With r²SCAN-D4//ωB97X-D3(BJ), we obtain for the formation of the TaCl⁺/F⁻ ion pair in electron collisions with free TaFCl molecules (remark: not checked against measurements; a ground state's spin is unsure) a reaction threshold energy from thermochemistry at 0 K of 10.86 eV. Calculations on the gas-phase electron-impact dissociative ionization e + PH2I → PH2⁺ + I + 2e with PBE0-D3(BJ)//ωB97X-D3(BJ) (remark: not checked against measurements) yield a reaction threshold energy from thermochemistry at 0 K of 12.17 eV.